Simulation summary

Task: estimate the MGGAC result for NbRuIrCo (Pmmm) (at a pressure of 6 GPa).
Answer: electronic density of states near the Fermi level (within about 0.2 eV) 0.699 states/eV per atom and ⟨v_F⟩ 4.550 10⁵ m/s

Task: estimate the r2SCAN meta-GGA result for CuPtAl2 (Cmmm) (on the lattice of IrPtAl2).
Answer: electronic density of states near the Fermi level (within about 0.2 eV) 0.255 states/eV per atom, ⟨v_F⟩ 8.716 10⁵ m/s, direction-averaged Drude plasma frequency 6.763 eV and (ρλ)_avg over directions 11.12 10⁻¹⁶ Ω m²

Q: What does LAK give for MgLaNi2P2 (P-3m1) (biaxial ε_∥ = -0.5%, (11-20) plane)?
A: The electronic density of states near the Fermi level (within about 0.2 eV) is 0.464 states/eV per atom.

Q: What does SCAN give for Pd5Ag3 (Cmmm) (+1.6% uniaxial strain along [010], other dimensions held)?
A: The electronic density of states near the Fermi level (within about 0.2 eV) is 0.767 states/eV per atom.

Task: estimate the r2SCAN meta-GGA result for Ba2Cu (Amm2).
Answer: electronic density of states near the Fermi level (within about 0.2 eV) 0.856 states/eV per atom, ⟨v_F⟩ 3.433 10⁵ m/s, direction-averaged Drude plasma frequency 2.857 eV and (ρλ)_avg over directions 25.89 10⁻¹⁶ Ω m²

Q: What does HSE06 hybrid DFT give for Cr3Si-type V3Pt (uniaxial strain ε = +1.5% along [110])?
A: The electronic density of states near the Fermi level (within about 0.2 eV) is 0.929 states/eV per atom, the elastic strain energy is 2.601 meV/atom and the uniaxial stress σ (positive in tension) is 4.238 GPa.

Q: What does BEEF-vdW give for CaAl3Au4 (P4/mmm) (at the lattice parameters of CaMg3Au4)?
A: The electronic density of states near the Fermi level (within about 0.2 eV) is 0.394 states/eV per atom.

Q: What does r²SCAN+SOC give for ScPt2Ag (I4/mmm)?
A: The electronic density of states near the Fermi level (within about 0.2 eV) is 0.318 states/eV per atom and the ⟨v_F⟩ is 6.231 10⁵ m/s.

Task: estimate the DFT (PBEsol) result for L21 FeCo2Ga (uniaxial strain ε = -1.5% along [111]).
Answer: electronic density of states near the Fermi level (within about 0.2 eV) 0.288 states/eV per atom, ⟨v_F⟩ 5.874 10⁵ m/s, spin polarization near E_F 50.32 %, maximum local spin moment 2.752 μB, elastic strain energy 3.017 meV/atom and uniaxial stress σ (positive in tension) -5.836 GPa

Task: estimate the WC result for ordered Hf0.25Zr0.75C (Cmmm).
Answer: electronic density of states near the Fermi level (within about 0.2 eV) 0.150 states/eV per atom

Q: What does r²SCAN-L give for Ti2WCu (P4/mmm)?
A: The electronic density of states near the Fermi level (within about 0.2 eV) is 1.012 states/eV per atom and the ⟨v_F⟩ is 3.199 10⁵ m/s.

Q: What does rMS-RPBEl give for V5WC3 (P3m1)?
A: The electronic density of states near the Fermi level (within about 0.2 eV) is 0.523 states/eV per atom.

Task: estimate the HSEsol+SOC result for Ca2Ag3La (P4/mmm).
Answer: electronic density of states near the Fermi level (within about 0.2 eV) 0.627 states/eV per atom

Task: estimate the LAK result for CoNi2Cd3 (P4/mmm).
Answer: electronic density of states near the Fermi level (within about 0.2 eV) 0.565 states/eV per atom

Task: estimate the SOGGA result for TiTa (Imma).
Answer: electronic density of states near the Fermi level (within about 0.2 eV) 1.848 states/eV per atom and ⟨v_F⟩ 2.960 10⁵ m/s

Task: estimate the HSE06 hybrid DFT result for CaZnPN (P4/nmm) (at the lattice parameters of CaNiPN).
Answer: electronic density of states near the Fermi level (within about 0.2 eV) 0.091 states/eV per atom

Task: estimate the HSE06 hybrid DFT result for Nb7Ir (I4/mmm).
Answer: electronic density of states near the Fermi level (within about 0.2 eV) 0.542 states/eV per atom

Task: estimate the r2SCAN meta-GGA result for LaRu2Si2N (I4/mmm) (uniaxial strain ε = -1.5% along [110]).
Answer: electronic density of states near the Fermi level (within about 0.2 eV) 0.260 states/eV per atom, elastic strain energy 2.296 meV/atom and uniaxial stress σ (positive in tension) -2.970 GPa

Task: estimate the r2SCAN meta-GGA result for IrPdGeSi (Pmn21).
Answer: electronic density of states near the Fermi level (within about 0.2 eV) 0.178 states/eV per atom

Task: estimate the AM05 result for Ta2CuAl (I4/mmm).
Answer: electronic density of states near the Fermi level (within about 0.2 eV) 0.451 states/eV per atom and ⟨v_F⟩ 5.312 10⁵ m/s

Q: What does r²SCAN+rVV10 give for TiRuCu4 (F-43m)?
A: The electronic density of states near the Fermi level (within about 0.2 eV) is 0.980 states/eV per atom.

Task: estimate the MS2 result for BaBiS3 (Imma).
Answer: electronic density of states near the Fermi level (within about 0.2 eV) 0.431 states/eV per atom

Q: What does optB86b-vdW give for Mg3RhGa2 (Immm) (uniaxial strain ε = -1% along [100])?
A: The electronic density of states near the Fermi level (within about 0.2 eV) is 0.461 states/eV per atom.

Task: estimate the r2SCAN meta-GGA result for Ir2CoNi (C2/m) (uniaxial strain ε = +1.5% along [100]).
Answer: electronic density of states near the Fermi level (within about 0.2 eV) 0.975 states/eV per atom, ⟨v_F⟩ 3.972 10⁵ m/s, spin polarization near E_F -22.39 %, maximum local spin moment 2.114 μB, elastic strain energy 3.505 meV/atom and uniaxial stress σ (positive in tension) 5.840 GPa

Task: estimate the HISS result for Sc4HfCu (P4/mmm) (on the lattice of Sc4HfAg).
Answer: electronic density of states near the Fermi level (within about 0.2 eV) 0.636 states/eV per atom

Q: What does DFT (PBEsol) give for YCuGe (P63mc)?
A: The electronic density of states near the Fermi level (within about 0.2 eV) is 0.220 states/eV per atom, the arithmetic mean of the Voigt and Reuss shear moduli is 59.51 GPa, the E_Hill is 147.7 GPa, the single-crystal elastic constant C11 is 208.9 GPa, the single-crystal elastic constant C12 is 65.17 GPa and the single-crystal elastic constant C13 is 70.19 GPa.

Task: estimate the r²SCAN+SOC result for ZrAuAl (P63mc).
Answer: electronic density of states near the Fermi level (within about 0.2 eV) 0.266 states/eV per atom

Task: estimate the r²SCAN+SOC result for InAl3As3N (Pm).
Answer: electronic density of states near the Fermi level (within about 0.2 eV) 0.070 states/eV per atom

Q: What does HSE06 hybrid DFT give for B11 TiAg (remark: doubtful: the average over energy may be far from the value at the Fermi level itself, and can even change the other way)?
A: The electronic density of states near the Fermi level (within about 0.2 eV) is 0.277 states/eV per atom.

Q: What does LDA (VWN) give for Fe2CoGe (P4/mmm)?
A: The electronic density of states near the Fermi level (within about 0.2 eV) is 1.018 states/eV per atom, the ⟨v_F⟩ is 1.747 10⁵ m/s, the spin polarization near E_F is -72.08 % and the maximum local spin moment is 2.272 μB.

Q: What does LAK give for ZrAgCd2 (P4/mmm) (at the lattice parameters of ZrAgIn2)?
A: The electronic density of states near the Fermi level (within about 0.2 eV) is 0.961 states/eV per atom and the ⟨v_F⟩ is 3.558 10⁵ m/s.

Q: What does optB86b-vdW give for Sn5Si2C (P3m1)?
A: The electronic density of states near the Fermi level (within about 0.2 eV) is 0.264 states/eV per atom.